Ru₃Cu₂Ag (P3m1, trigonal), using the Ru₃Ir₂Ag cell parameters; LDA (VWN); density of states within about 0.2 eV of the Fermi energy 1.110 states/eV per atom; largest atomic spin magnetic moment 0.000 μB
Ti₄CoPd (Cmmm, orthorhombic); OFR2; density of states within about 0.2 eV of the Fermi energy 0.750 states/eV per atom